First-principles data

1. intermetallic YZr4Ru5 (space group #123): HSE06 (remark: doubtful: it includes the strain energy of another functional's geometry) formation energy -0.83 eV per atom
2. ordered TiTe1.5Se1.5 (space group #6): rev-vdW-DF2 formation energy -0.68 eV per atom